Simulation summary

We ran r2SCAN+rVV10 on a Ge-on-P substitution in lacroixite (NaAlPO4F) (1 in 4) and found that its substitution energy E_sub is 5.42 eV.
When a Cd-on-In substitution in rhombohedral SrIn2P2 [R-3m] (1 in 14) is calculated with DFT (LDA) (remark: doubtful: it includes the strain energy of another functional's geometry), the substitution energy E_sub is 0.43 eV.
We ran PET-MAD-S 1.6 (machine-learned potential) on a Li-on-In substitution in inverse perovskite Sc3InN (1 in 8) and found that its substitution energy E_sub is 2.18 eV.
When a Cu-on-Ni substitution in tetragonal NiGe [P4/nmm] (1 in 16) is calculated with PET-OMat-S (machine-learned potential), the substitution energy E_sub is 0.81 eV.
When a Sb-on-Mo substitution (site 2 of 2) in orthorhombic WTiMo2S8 [Pmm2] (1 in 4) is calculated with HSE06+D3(BJ) (remark: doubtful: it includes the strain energy of another functional's geometry), the substitution energy E_sub is 4.30 eV.
We ran PET-OMat-S (machine-learned potential) on Sn substituting for Sb in Zn2Si2As3Sb [C2] (1 in 4) and found that its substitution energy E_sub is 0.68 eV.
When Ga substituting for Al (next to 4 Al, 4 Nb and 4 Ti) in Ti3NbMoAl3 [P4mm] (1 in 12) is calculated with DFT-PBEsol, the substitution energy E_sub is -0.21 eV.
We ran r2SCAN+rVV10 on Pb substituting for Sn in 4H-SnS2 [P63mc] (1 in 8) and found that its substitution energy E_sub is 1.37 eV.
We ran DFT-r2SCAN on a B-on-O substitution (site 1 of 3) in γ-Ti3O5 (1 in 20) and found that its substitution energy E_sub is 6.51 eV.
When an As-on-S substitution (6-fold site) in orthorhombic BaScCuS3 [Cmcm] (1 in 18) is calculated with SCAN+rVV10 (remark: doubtful: it includes the strain energy of another functional's geometry), the substitution energy E_sub is 2.96 eV.
We ran DFT-HSE06 on a Ta-on-Zr substitution (13-fold site) in trigonal Zr6RuBi2 [P31m] (1 in 18) (remark: doubtful: the cell isn't fully relaxed) and found that its substitution energy E_sub is 1.40 eV.
When a Zr-on-Ta substitution in rhombohedral TaMo6 [R-3] (1 in 5) is calculated with DFT-r2SCAN, the substitution energy E_sub is 0.57 eV.
When a Bi-on-Sn substitution in tetragonal PtPd9Sn2 [P4/mmm] (1 in 4) is calculated with DFT-PBEsol, the substitution energy E_sub is 1.16 eV.
We ran DFT-HSE06 on a Si-on-In substitution (site 4 of 4) in monoclinic ScIn4N5 [Cm] (1 in 12) and found that its substitution energy E_sub is -1.98 eV.
When a Ga-on-Ge substitution (site 2 of 2) in rhombohedral MgSnGe2O6 [R3] (1 in 8) is calculated with DFT (LDA) (remark: doubtful: it includes the strain energy of another functional's geometry), the substitution energy E_sub is -0.27 eV.
We ran vdW-DF2 on an Ir-on-Nb substitution in orthorhombic BaNb2O6 [Pbam] (1 in 8) (remark: doubtful: it includes the strain energy of another functional's geometry) and found that its substitution energy E_sub is 8.71 eV.
When a Te-on-Zn substitution (site 2 of 3) in 6H-ZnS (1 in 24) is calculated with DFT-HSE06 (remark: doubtful: it includes the strain energy of another functional's geometry), the substitution energy E_sub is 4.37 eV.
We ran optB86b-vdW on an Au-on-Sn substitution in orthorhombic Ca2SnO4 [Pbam] (1 in 4) (remark: doubtful: it includes the strain energy of another functional's geometry) and found that its substitution energy E_sub is 5.69 eV.
We ran r2SCAN+rVV10 on a Ni-on-Pt substitution in hexagonal ZrPtSi [P63mc] (1 in 12) and found that its substitution energy E_sub is 0.80 eV.
When a vanadium-on-Nb substitution (12-fold site) in tetragonal Nb5As4 [I4/m] (1 in 15) is calculated with BEEF-vdW, the substitution energy E_sub is 0.28 eV.
When an As-on-S substitution in orthorhombic Cd4SSe3 [Pmm2] (1 in 4) is calculated with DFT-r2SCAN, the substitution energy E_sub is 2.38 eV.
When Ga substituting for Si in Co3Si [P63/mmc] (1 in 6) is calculated with r2SCAN-L (remark: doubtful: the cells may be in different spin or electronic states, so their differences needn't come from the stated change), the substitution energy E_sub is 0.42 eV.
When a S-on-N substitution in cubic Ti3TaN [Pm-3m] (1 in 8) is calculated with PET-MAD-S 1.6 (machine-learned potential), the substitution energy E_sub is 2.30 eV.
We ran DFT-HSE06 on a Pb-on-Ag substitution (next to 5 Ag and 5 Sc) in tetragonal Sc2AuAg3 [P4mm] (1 in 12) and found that its substitution energy E_sub is 0.15 eV.
We ran DFT-HSE06 on a Si-on-P substitution in cristobalite-type PNO [I212121] (1 in 12) and found that its substitution energy E_sub is 0.24 eV.
We ran MACE-MPA-0 (machine-learned potential) on Ni substituting for Pd in PdCuAl2 [Fm-3m] (1 in 8) and found that its substitution energy E_sub is 0.46 eV.
We ran SOGGA on C substituting for O in La6Sn2NO [Fm-3m] (1 in 4) (remark: doubtful: it includes the strain energy of another functional's geometry) and found that its substitution energy E_sub is 5.95 eV.
We ran N12 on a Zn-on-Sn substitution in cubic SnO2 [Pa-3] (1 in 16) and found that its substitution energy E_sub is 4.78 eV.
We ran DFT-r2SCAN on a Mg-on-Ca substitution in γ-CaSO4 [P6422] (1 in 6) and found that its substitution energy E_sub is 2.40 eV.
We ran DFT-r2SCAN on an As-on-Ti substitution in hexagonal TiB2 (1 in 8) and found that its substitution energy E_sub is 8.08 eV.
When an I-on-S substitution (site 2 of 3) in monoclinic As2S5 [C2/c] (1 in 20) is calculated with r2SCAN+D3(BJ)-ATM (remark: doubtful: it includes the strain energy of another functional's geometry), the substitution energy E_sub is 0.31 eV.
When a Sn-on-Nb substitution in A15 Nb3Ge (1 in 24) is calculated with DFT-PBEsol, the substitution energy E_sub is 0.24 eV.